## NiIr (space group I4_1/amd)
SevenNet-0 (machine-learned potential) results
lowest optical phonon at the zone centre (negative if imaginary): 157.2 cm⁻¹

## Cu2YMg4 (space group R-3m)
PBEsol results
lowest optical phonon at the zone centre (negative if imaginary): 44.48 cm⁻¹

## Sn3S4Se2 (space group R3)
MACE-MPA-0+D3(BJ) (machine-learned potential) results
lowest optical phonon at the zone centre (negative if imaginary): 68.76 cm⁻¹

## Ta5Pt (space group C2/m)
PBEsol results
lowest optical phonon at the zone centre (negative if imaginary): 103.2 cm⁻¹